Calculated properties

a-InGaZnO (In:Ga:Zn = 2:1:1), In atom (bonded to 6 O; 2.66 Å from the defect) at an O vacancy holding two H (charge +2; as one H on metal and a hydroxyl; the missing O was bonded to 3 In; nearest metals In at 1.9 Å, In at 2.1 Å, In at 2.3 Å, In at 3.1 Å and Ga at 3.3 Å)
functional: HSE06 on r2SCAN geometries
remark: such values missed their lab check, which had only other elements; a learned potential made the glass
¹¹⁵In NMR quadrupolar coupling parameter C_Q: 284 MHz

N vacancy near the interface of pseudomorphic Al₀.₂₅Ga₀.₇₅N on GaN(0001), interface 1: Ga-polar GaN(0001) in contact with Al₀.₂₅Ga₀.₇₅N, site 6.1 Å into Al₀.₂₅Ga₀.₇₅N with 1 Al and 3 Ga neighbours
functional: HSE
remark: one site in one model; one charge is only metastable; this method missed its lab check
thermodynamic charge transition level ε(0/-1) referenced to the GaN valence band maximum: 3.31 eV
E_CBM(GaN) − ε(0/-1): -0.10 eV
thermodynamic charge transition level ε(0/-1) referenced to the Al₀.₂₅Ga₀.₇₅N valence band maximum: 3.47 eV
E_CBM(Al₀.₂₅Ga₀.₇₅N) − ε(0/-1): 0.24 eV

β-phase Si₃N₄ (0001) surface with areal densities of 6.0 NH₂/nm² and 6.0 NH/nm², band of the N-H stretch of weakly hydrogen-bonded NH bonded to Hf and Si (one mode per cell) at the reacting site after the step N-H* + Hf(NEtMe)4 → N-Hf(NEtMe)3* + HNEtMe, slab model with a cell area of 1.5 nm²
functional: r2SCAN+rVV10
remark: such values missed their lab check in r2SCAN+rVV10; the product may have lower forms
harmonic frequency: 3514 cm-1
harmonic frequency ω of the deuterated analog (D for H): 2567 cm-1

gaseous Si(iBu)Cl3
functional: PBE0-D3(BJ)
d_Si-C (central atom-ligand bond): 1.853 Å
d_Si-Cl (central atom-ligand bond): 2.043 Å
IAO atomic charge at the Si center: 1.14 e
net Bader charge on the Si center: 2.89 e

gaseous HfCl3
functional: ωB97M-V//PBE0-D3(BJ)
ground-state spin multiplicity (2S+1): 2

reaction (MeCp)* + O* → cyclo[C(CH2)CHCHCHCH]* + OH* on Rh(111)
functional: harmonic transition-state theory on rev-vdW-DF2
remark: this method missed its lab check on barriers; the barrier may be too low, as DFT didn't follow the whole path
log10 of the forward rate constant in s⁻¹ at 200 °C, per site at unit coverages: 2.2
log10 of the forward rate constant in s⁻¹ at 300 °C, per site at unit coverages: 4.1
log10 of the forward rate constant in s⁻¹ at 400 °C, per site at unit coverages: 5.3
log10 of the site-normalized backward rate constant in s⁻¹ at unit coverages, 300 °C: 2.8

a-InGaZnO (In:Ga:Zn = 2:1:2), Ga atom (neighbours O at 1.83, 1.90 and 1.91 Å; nearest metal Zn at 2.86 Å; 1.88 Å from the defect) with the most spin in its sphere at an O vacancy (charge +1; the missing O was bonded to 1 In and 2 Ga; nearest metals Ga at 1.7 Å, Ga at 1.9 Å, In at 2.6 Å, Ga at 3.1 Å and Zn at 3.4 Å)
functional: HSE06 on r2SCAN geometries
remark: not checked against measurements; a learned potential made the glass; this method's Ga and In couplings were 30 to 70% too small in two measured radicals; the isotropic part lacks core polarization; this form is never the stable one in HSE06
isotropic component of the ⁶⁹Ga hyperfine coupling tensor: 1122 MHz
principal value of A(⁶⁹Ga) with the smallest magnitude: 1060 MHz
⁶⁹Ga hyperfine coupling Ayy (intermediate-magnitude principal value): 1065 MHz
⁶⁹Ga hyperfine coupling Azz (largest-magnitude principal value): 1240 MHz

cubic (B1) AlN with 6.25% Be on the cation sublattice and 2.08% compensating vacancies on the N sublattice, cell and ions relaxed to zero stress, single Al₄₅Be₃N₄₇ SQS cell
functional: GGA-PBEsol
remark: the same calculation in r2SCAN+rVV10 missed its lab check
energy relative to the wurtzite-type (B4) structure: 191.9 meV per formula unit

gaseous AlMe2(O2CH), name: (formato)dimethylaluminium
functional: CCSD(T)//ωB97X-D3(BJ)
remark: not checked against measurements; the ion is at best metastable
adiabatic electron affinity (EA_a): -0.13 eV
VDE (anion): 1.31 eV

(001)-cut slab of alpha-PbO₂-type GeO₂ (Pbcn) with 5 cationic layers and vacuum on both sides, indexed with a = 4.3 Å, b = 5.3 Å, c = 4.8 Å, no adsorbates
functional: r2SCAN+rVV10
remark: not checked against measurements
surface formation energy (mean of both faces): 1.7 J/m2
energy with the rutile-structured bulk (P42/mnm) taken as zero: 589.8 meV per cation
bulk transformation energy from rutile (P42/mnm) to the polymorph from which the slab was cut: 99.7 meV per cation
absolute difference in E_vac between the top and bottom surfaces: 0.00 eV

gaseous B(GeH3)Cl2, name: dichloro(germyl)borane
functional: r2SCAN-D4//ωB97X-D3(BJ)
remark: not checked against measurements
vertical IE: 10.09 eV
adiabatic ionisation potential (AIP): 9.31 eV
vertical electron affinity EA_v: 0.50 eV
adiabatic electron affinity (EA_a): 0.94 eV
VDE (anion): 1.56 eV

interstitial H near the interface of Si3N4 on the polar faces of GaN, 2.5 Å into the amorphous Si3N4 from interface 2, the N face, (000-1), of GaN against Si3N4, bonded to 1 N at charge +1, bonded to 1 Si at charge -1
functional: HSE
remark: one site in one model; one charge is only metastable; its depth differs with its charge; this method missed its lab check; includes rebonding
1D configuration coordinate offset ΔQ, charge states +1/-1: 8.7 amu^½ Å

Sn–Pt pair (neutral atoms, isolated), lowest of the calculated electronic states
functional: scalar-relativistic r2SCAN
energy difference ΔE between the second-lowest and lowest electronic configurations found at a separation of 1.5 Å: 0.57 eV

diamond cubic Si, (S_Si + Clᵢ) complex, charge +1, atom: Si with 3 Si at 2.33 to 2.38 Å, 1 S at 2.34 Å and 1 Cl at 3.00 Å, 2.3 Å from the defect
functional: r2SCAN ΔSCF
remark: such values missed their lab check; one k-point can split like atoms by about 0.3 eV; the frozen core may make Si's shifts 10 to 20% too large
Si 2p core-level binding energy shift from the defect-free crystal: 1.01 eV
Si 2p initial-state CLS vs. defect-free bulk: 1.11 eV
final-state contribution to the Si 2p core-level shift relative to the perfect crystal: -0.10 eV

gas-phase ion-pair formation e⁻ + InBr3(PMe3) → InBr3⁻ + PMe3⁺ + e⁻
functional: ωB97M-V//ωB97X-D3(BJ)
remark: not checked against measurements
0 K thermochemical threshold energy: 6.79 eV

Pt(111) (clean surface), reaction [C5H6O2]H* + MoCl5 → [C5H6O2]MoCl4* + HCl at a full inhibitor layer of acetylacetone (enol) (bound by Hacac → C5H7O2* + ½ H2; 2.4 per nm²), 1.67 nm² periodic slab model
functional: r2SCAN+rVV10
remark: not checked against measurements
apparent activation energy relative to the separated reactants: -0.34 eV
activation barrier from the adsorbed state: 0.83 eV
ΔE, separated reactants → adsorbed products: -0.70 eV
reaction energy from the separated reactants to the separated products: -0.23 eV

SrF₂⁻(g) → SrF(g) + F⁻(g)
functional: ωB97M-V//ωB97X-D3(BJ)
remark: not checked against measurements
ΔE_diss(0 K): 3.22 eV

gaseous SnFI3, name: fluorotriiodotin
functional: PBE0-D3(BJ)//ωB97X-D3(BJ)
remark: not checked against measurements
vertical IE: 9.53 eV
adiabatic ionisation potential (AIP): 9.41 eV
adiabatic electron affinity (EA_a): 2.82 eV

the gas-phase dissociative electron attachment e⁻ + SeH(NH2) → SeH + NH2⁻
functional: B2GP-PLYP-D3(BJ)//ωB97X-D3(BJ)
remark: not checked against measurements
0 K thermochemical threshold energy: 1.62 eV

reaction Mo(PhEt)* → Mo* + PhEt* on Mo(110), PhEt: ethylbenzene
functional: harmonic transition-state theory on r2SCAN+rVV10//rev-vdW-DF2
remark: the same calculation in rev-vdW-DF2 missed its lab check on barriers
log10 of the forward rate coefficient in s⁻¹ at 200 °C: 7.4
log10 of the forward rate coefficient in s⁻¹ at 300 °C: 8.4
log10 of the forward rate coefficient in s⁻¹ at 400 °C: 9.1
log10 of the site-normalized backward rate constant in s⁻¹ at unit coverages, 300 °C: 8.1

gaseous BEt3, name: triethylborane
functional: ωB97M-V//ωB97X-D3(BJ)
vertical IE: 10.03 eV
adiabatic ionisation potential (AIP): 9.11 eV

V_O with added N near the a-HfO₂/a-InGaZn₄O₇ interface, distance from interface 1 into the amorphous HfO₂: 1.0 Å
functional: r²SCAN
remark: one site in one model; the glass itself may hold the carrier; includes a wider rearrangement of the stack; the same calculation in HSE06 missed its lab check
Fermi level above the amorphous InGaZn₄O₇ VBM at which charge states +2 and +1 have equal formation energy: 1.10 eV
Fermi level above the amorphous InGaZn₄O₇ VBM at which charge states +1 and -1 have equal formation energy: 1.25 eV

gas-phase reaction HfF(NMe2)3 → HfF(NMe2)2 + NMe2
functional: ωB97M-V//PBE0-D3(BJ)
remark: not checked against measurements
BDE_298: 391.6 kJ/mol
Gibbs free energy of reaction at 298 K and 1 bar: 334 kJ/mol
Gibbs free energy of reaction at 500 K and 1 bar: 295 kJ/mol
Gibbs free energy of reaction at 700 K and 1 bar: 256 kJ/mol

amorphous In-Ga-Zn oxide (In:Ga:Zn = 5:1:6), O atom (bonded to 3 In and 1 Zn; to 2 In and 1 Zn without the defect; 3.42 Å from the defect) at an O vacancy holding one H (charge -1; as H on metal; the missing O was bonded to 2 In and 2 Zn; nearest metals Zn at 2.0 Å, Zn at 2.1 Å, In at 2.1 Å, In at 2.3 Å and In at 3.7 Å)
functional: r²SCAN
remark: not checked against measurements; a learned potential made the glass; metals trap two of the electrons, and in HSE06 such forms are almost never as stable as charge +1; includes a lasting rearrangement of the glass; without the cell's charged background, about 0.2 eV higher per unit of positive charge; with the core hole its sign may differ
O 1s XPS binding energy shift (initial-state approximation) referenced to the mean of all O sites in the defect-free film: 0.15 eV
O 1s BE shift (initial state only, same atom, defective minus pristine): 0.42 eV